Calculated properties

Q: What does PET-OMat-S (machine-learned potential) give for Pb3CdS2Se2 (space group R-3m)?
A: The volume per atom is 26.8 Å^3/atom.

Q: What does r2SCAN give for KScSeTe (space group R3m, rhombohedral)?
A: The volume per atom is 29.3 Å^3/atom.

Q: What does PBEsol give for Tl5BiSe4 (space group C2/m)?
A: The volume per atom is 30.1 Å^3/atom.

Q: What does HSE06 give for MgAlFe2Ni4C2 (space group I4/mmm, tetragonal)?
A: The volume per atom is 10.3 Å^3/atom.